PBE0-D3(BJ)/SMD//B3LYP-D4 predicts that nucleophilic cleavage of the Ge–O bond in GeH$_{3}$-OH by aqueous F⁻ (microsolvated by 3 extra waters, 1 mol/L etchant, associative route) (remark: this method missed its lab check; no saddle was found, so a constrained structure stands in for it) has a Gibbs free energy change at 25 °C from the separated reactants to transition state 1 (Ge-F bond-forming step) of 47.6 kJ/mol and a Gibbs energy of the Ge–O cleavage/H-transfer transition state TS2 at 25 °C relative to the reactants at infinite separation of 82.4 kJ/mol.
r2SCAN-D4/SMD//B3LYP-D4 gives Si-Si bond oxidation in an aqueous medium with HO$_{2}$⁻ as the oxidant (silicon represented by a SiF$_{3}$-Si(SiH$_{3}$)$_{3}$ cluster) (3 additional explicit water molecules, 1 M etchant, stepwise oxidation) (remark: this method missed its lab check; no saddle was found, so a constrained structure stands in for it) a Gibbs free energy change at 25 °C from the separated reactants to transition state 1 (Si-O bond-forming step) of 19.5 kJ/mol.
PBE0-D3(BJ)/SMD//B3LYP-D4 gives Si–F bond cleavage in SiH$_{3}$-F by OH⁻ in aqueous solution (microsolvated by 3 extra waters, 1 mol/L etchant, associative route) (remark: this method missed its lab check; no saddle was found, so a constrained structure stands in for it; in ωB97M-V/SMD it lies below a neighboring minimum, so is no barrier from that side) a relative Gibbs energy of TS1 (Si-O bond forming and H transfer, 25 °C, separated reactants taken as zero) of 29.6 kJ/mol.
PBE0-D3(BJ)/SMD//B3LYP-D4 predicts that the oxidation of the Ge–Si bond in the SiGe cluster model Ge(SiH$_{3}$)(OH)$_{2}$-SiH$_{3}$ by H$_{2}$O$_{2}$ in aqueous solution (4 additional explicit water molecules, 1 M etchant, stepwise oxidation) (remark: this method missed its lab check; in ωB97M-V/SMD it lies below a neighboring minimum, so is no barrier from that side) has a first transition-state Gibbs energy referenced to infinitely separated reactants (silicon–oxygen bond formation and 2 hydrogen transfers, 25 °C) of 63.7 kJ/mol.
ωB97M-V/C-PCM//B3LYP-D4 gives the hydrolysis of Si(NHSiH$_{3}$)(OSiH$_{3}$)(OH)-NHSiH$_{3}$ (a SiON cluster model) at the Si-N bond by liquid water (3 additional explicit water molecules, pure water, associative mechanism) (remark: this method missed its lab check; in ωB97M-V/SMD it lies below a neighboring minimum, so is no barrier from that side) a first transition-state Gibbs energy referenced to infinitely separated reactants (silicon–oxygen bond formation and 2 hydrogen transfers, 25 °C) of 93.7 kJ/mol, a ΔG of TS2 vs. separated reactants (H transfer, 25 °C) of 89.4 kJ/mol and a Gibbs free energy of TS3 (Si-N bond cleavage) relative to the separated reactants at 25 °C of 26.5 kJ/mol.
ωB97M-V/SMD//B3LYP-D4 gives the aqueous cleavage of the Ge-Ge bond of GeH2(GeH3)-GeH3 (a cluster model of germanium) by NH2O⁻ (3 further explicit waters, etchant at 1 mol/L, direct path with no adduct) (remark: this method missed its lab check; no saddle was found, so a constrained structure stands in for it) a G$_{rel}$ of the first TS (Ge-O forming, Ge-Ge breaking) at 25 °C, referenced to the free reactants of 75.7 kJ/mol.
r2SCAN-D4/SMD//B3LYP-D4 gives the aqueous oxidation of the Ge-Ge bond of Ge(GeH3)F2-GeH3 (a cluster model of germanium) by peracetic acid (3 further explicit waters, etchant at 1 mol/L, multistep oxidation) (remark: this method missed its lab check; in ωB97M-V/SMD it lies below a neighboring minimum, so is no barrier from that side) a relative Gibbs energy of TS1 (Ge-O bond forming and H transfer, 25 °C, separated reactants taken as zero) of 28.1 kJ/mol.
LC-ωPBE-D3(BJ)/SMD//B3LYP-D4 gives Si-O bond cleavage in SiH$_{3}$-OH by HF in aqueous solution (microsolvated by 3 extra waters, 1 mol/L etchant, associative route) (remark: this method missed its lab check; in ωB97M-V/SMD it lies below a neighboring minimum, so is no barrier from that side) a first transition-state Gibbs energy referenced to infinitely separated reactants (silicon–fluorine bond formation and 2 hydrogen transfers, 25 °C) of 51.0 kJ/mol and a free energy of the second transition state (2 hydrogen transfers) with respect to the isolated reactants at 25 °C of 50.7 kJ/mol.
PBE0-D3(BJ)/SMD//B3LYP-D4 predicts that the aqueous cleavage of the Ti-N bond of Ti(OH)3-NHTi(OH)3 (a cluster model of the oxidised surface of a nitride of Ti) by NH2OH (by its O) (3 further explicit waters, etchant at 1 mol/L, a path on which the metal first binds the new group) (remark: this method missed its lab check; in ωB97M-V/SMD it lies below a neighboring minimum, so is no barrier from that side; includes the metal's uptake of water; the metal may hold too few waters; forms with a further bridge, which can be much lower, were left out) has a Gibbs free energy change at 25 °C from the separated reactants to transition state 1 (Ti-O bond-forming step) of -7.0 kJ/mol and a ΔG of TS2 vs. separated reactants (H transfer, 25 °C) of -14.1 kJ/mol.